First-principles data

theta-tantalum mononitride(11-20) surface (P-6m2, hexagonal), 4.4 Å film / r2SCAN+SOC / density of states within about 0.2 eV of the Fermi energy 0.942 states/eV per atom
cubic Mn$_{3}$Ga (Fm-3m, cubic) / r²SCAN (remark: not the ground state; doubtful: the cells may be in different spin or electronic states, so their differences needn't come from the stated change) / density of states within about 0.2 eV of the Fermi energy 0.608 states/eV per atom
Fe2AsCl (P4mm), sheet, 4 layers / LDA / density of states within about 0.2 eV of the Fermi energy 0.522 states/eV per atom / spin polarization ratio near the Fermi energy 21.58 % / maximum spin magnetic moment on a single atom 2.241 μB
tantalum monoboride, (110)-oriented film, about 11 Å thick, with Nb for the outermost Ta / GGA-PBEsol / density of states within about 0.2 eV of the Fermi energy 0.496 states/eV per atom
CoPd$_{2}$Ni(110) surface (Pmmm, orthorhombic), 4.3 Å film / r²SCAN / density of states within about 0.2 eV of the Fermi energy 1.059 states/eV per atom / spin polarization ratio near the Fermi energy -62.65 % / maximum spin magnetic moment on a single atom 2.152 μB
Ti$_{2}$AgIn(110) surface (P4mm, tetragonal), 4.6 Å film / LDA / density of states within about 0.2 eV of the Fermi energy 1.469 states/eV per atom
TiMoC2 (R-3m) / WC / density of states within about 0.2 eV of the Fermi energy 0.337 states/eV per atom / ⟨v$_{F}$⟩ 5.187 10⁵ m/s
CuSnO$_{2}$ (P4mm, tetragonal), isolated sheet, 1 layer / LDA / density of states within about 0.2 eV of the Fermi energy 0.224 states/eV per atom
OsPt$_{4}$(10-11) surface (R-3m, rhombohedral), 7.1 Å film / GGA-PBEsol / density of states within about 0.2 eV of the Fermi energy 1.329 states/eV per atom
ZrNbN$_{2}$(11-20) surface (P-6m2, hexagonal), 9.2 Å film / r²SCAN / density of states within about 0.2 eV of the Fermi energy 0.497 states/eV per atom
rock-salt titanium mononitride(001) surface (Fm-3m, cubic), 10.6 Å film / SCAN / density of states within about 0.2 eV of the Fermi energy 0.416 states/eV per atom
CrFeB$_{2}$ (Pmc2$_{1}$, orthorhombic) / GGA-PBEsol / density of states within about 0.2 eV of the Fermi energy 0.741 states/eV per atom / spin polarization ratio near the Fermi energy -10.60 % / maximum spin magnetic moment on a single atom 1.409 μB
HgSn$_{3}$(0001) surface (P6$_{3}$/mmc, hexagonal), 8.2 Å film / r²SCAN (remark: doubtful) / density of states within about 0.2 eV of the Fermi energy 0.519 states/eV per atom
WPI (P6$_{3}$mc, hexagonal) / LDA / density of states within about 0.2 eV of the Fermi energy 0.226 states/eV per atom
PtNiS2 (R3m), sheet, 1 layer / LDA (VWN) / density of states within about 0.2 eV of the Fermi energy 0.607 states/eV per atom
Hf3CN2 (I4/mmm), (110) surface, 11.4 Å film / GGA-PBE / density of states within about 0.2 eV of the Fermi energy 0.249 states/eV per atom